{"formula": "LaCo3CuC (lanthanum cobalt copper carbide)", "sg": "P6/mmm, no. 191", "xc": "DFT (r2SCAN)", "μ_0M [T]": 0.047, "spin polarization at the Fermi level [%]": -18}
{"formula": "La4ScMg intermetallic", "sg": "P4/mmm, no. 123", "xc": "DFT (r2SCAN)", "μ_0M [T]": 0.015, "spin polarization at the Fermi level [%]": 19}